dissociative attachment of a free electron to SiF4 (gas phase, products SiF3⁻ and F) by r2SCAN-D4//ωB97X-D3(BJ) (remark: not checked against measurements) -> reaction threshold energy from thermochemistry at 0 K 4.68 eV